Calculated properties

r²SCAN gives Cu$_{2}$TeS (space group P-4m2, tetragonal) a plasma frequency of 4.75 eV, a rms Fermi velocity of 5.69 ×10⁵ m/s, a resistivity times mean free path of 13.3 ×10⁻¹⁶ Ω m², a lowest plasma frequency of 3.52 eV, a highest plasma frequency of 5.26 eV and a resistivity times mean free path along best axis of 10.8 ×10⁻¹⁶ Ω m². r²SCAN predicts that Ni$_{4}$IrGa$_{5}$ (space group P4/mmm, tetragonal) has a plasma frequency of 5.77 eV, a rms Fermi velocity of 6.44 ×10⁵ m/s, a resistivity times mean free path of 9.83 ×10⁻¹⁶ Ω m², a lowest plasma frequency of 5.48 eV, a highest plasma frequency of 5.91 eV and a resistivity times mean free path along best axis of 9.29 ×10⁻¹⁶ Ω m². r²SCAN predicts that Y$_{2}$Ni$_{3}$ZnSi$_{4}$ (space group P-4m2, tetragonal) has a plasma frequency of 4.82 eV, a rms Fermi velocity of 6.59 ×10⁵ m/s, a resistivity times mean free path of 14.3 ×10⁻¹⁶ Ω m², a lowest plasma frequency of 3.21 eV, a highest plasma frequency of 5.46 eV and a resistivity times mean free path along best axis of 11.2 ×10⁻¹⁶ Ω m². r²SCAN predicts that LiEu4Ti3O12 (space group P-1) has a plasma frequency of 0.40 eV, a rms Fermi velocity of 0.28 ×10⁵ m/s, a resistivity times mean free path of 93.9 ×10⁻¹⁶ Ω m², a lowest plasma frequency of 0.31 eV, a highest plasma frequency of 0.48 eV and a resistivity times mean free path along best axis of 69.8 ×10⁻¹⁶ Ω m². r²SCAN predicts that HfMn$_{3}$B$_{2}$ (space group P6/mmm, hexagonal) has a plasma frequency of 3.92 eV, a rms Fermi velocity of 3.78 ×10⁵ m/s, a resistivity times mean free path of 13.8 ×10⁻¹⁶ Ω m², a lowest plasma frequency of 2.95 eV, a highest plasma frequency of 5.35 eV and a resistivity times mean free path along best axis of 9.10 ×10⁻¹⁶ Ω m². r²SCAN predicts that Hf$_{5}$ZnSb$_{3}$ (space group P6$_{3}$/mcm, hexagonal) has a plasma frequency of 2.75 eV, a rms Fermi velocity of 3.76 ×10⁵ m/s, a resistivity times mean free path of 26.5 ×10⁻¹⁶ Ω m², a lowest plasma frequency of 2.63 eV, a highest plasma frequency of 2.96 eV and a resistivity times mean free path along best axis of 24.4 ×10⁻¹⁶ Ω m². r²SCAN gives CrB-type CaSi a plasma frequency of 2.71 eV, a rms Fermi velocity of 4.33 ×10⁵ m/s, a resistivity times mean free path of 31.0 ×10⁻¹⁶ Ω m², a lowest plasma frequency of 1.93 eV, a highest plasma frequency of 3.32 eV and a resistivity times mean free path along best axis of 22.0 ×10⁻¹⁶ Ω m². r²SCAN predicts that BaRh$_{2}$In$_{5}$ (space group Immm, orthorhombic) has a plasma frequency of 4.26 eV, a rms Fermi velocity of 5.83 ×10⁵ m/s, a resistivity times mean free path of 16.3 ×10⁻¹⁶ Ω m², a lowest plasma frequency of 3.60 eV, a highest plasma frequency of 5.00 eV and a resistivity times mean free path along best axis of 12.3 ×10⁻¹⁶ Ω m². r²SCAN gives Zr$_{4}$TiZn$_{7}$ (space group P-1, triclinic) a plasma frequency of 1.82 eV, a rms Fermi velocity of 1.99 ×10⁵ m/s, a resistivity times mean free path of 33.2 ×10⁻¹⁶ Ω m², a lowest plasma frequency of 1.57 eV, a highest plasma frequency of 2.03 eV and a resistivity times mean free path along best axis of 28.0 ×10⁻¹⁶ Ω m². r²SCAN gives FePt$_{2}$ (space group I4/mmm, tetragonal) a plasma frequency of 7.10 eV, a rms Fermi velocity of 6.98 ×10⁵ m/s, a resistivity times mean free path of 7.69 ×10⁻¹⁶ Ω m², a lowest plasma frequency of 5.57 eV, a highest plasma frequency of 7.76 eV and a resistivity times mean free path along best axis of 6.15 ×10⁻¹⁶ Ω m². r²SCAN gives BaPdSn2Si (space group I4mm) a plasma frequency of 4.30 eV, a rms Fermi velocity of 7.58 ×10⁵ m/s, a resistivity times mean free path of 21.1 ×10⁻¹⁶ Ω m², a lowest plasma frequency of 3.89 eV, a highest plasma frequency of 4.49 eV and a resistivity times mean free path along best axis of 20.1 ×10⁻¹⁶ Ω m². r²SCAN gives Cr$_{3}$Mn (space group P4/mmm, tetragonal) a plasma frequency of 3.59 eV, a rms Fermi velocity of 3.75 ×10⁵ m/s, a resistivity times mean free path of 15.3 ×10⁻¹⁶ Ω m², a lowest plasma frequency of 2.87 eV, a highest plasma frequency of 3.90 eV and a resistivity times mean free path along best axis of 13.3 ×10⁻¹⁶ Ω m². r²SCAN predicts that ZrNiRu$_{2}$B (space group P4/mmm, tetragonal) has a plasma frequency of 3.14 eV, a rms Fermi velocity of 4.52 ×10⁵ m/s, a resistivity times mean free path of 24.6 ×10⁻¹⁶ Ω m², a lowest plasma frequency of 2.18 eV, a highest plasma frequency of 3.53 eV and a resistivity times mean free path along best axis of 19.6 ×10⁻¹⁶ Ω m². r2SCAN+rVV10 predicts that WMoTeSeS$_{2}$ (space group P3m1, trigonal) has a plasma frequency of 0.48 eV, a rms Fermi velocity of 1.84 ×10⁵ m/s, a resistivity times mean free path of 427 ×10⁻¹⁶ Ω m², a lowest plasma frequency of 0.00 eV, a highest plasma frequency of 0.59 eV and a resistivity times mean free path along best axis of 285 ×10⁻¹⁶ Ω m². r²SCAN gives CaAg$_{12}$ (space group I4/mmm, tetragonal) a plasma frequency of 6.57 eV, a rms Fermi velocity of 10.6 ×10⁵ m/s, a resistivity times mean free path of 12.6 ×10⁻¹⁶ Ω m², a lowest plasma frequency of 6.44 eV, a highest plasma frequency of 6.63 eV and a resistivity times mean free path along best axis of 12.6 ×10⁻¹⁶ Ω m². r²SCAN predicts that Ag$_{2}$AuBi (space group Cmcm, orthorhombic) has a plasma frequency of 5.51 eV, a rms Fermi velocity of 9.40 ×10⁵ m/s, a resistivity times mean free path of 16.1 ×10⁻¹⁶ Ω m², a lowest plasma frequency of 5.46 eV, a highest plasma frequency of 5.55 eV and a resistivity times mean free path along best axis of 15.1 ×10⁻¹⁶ Ω m².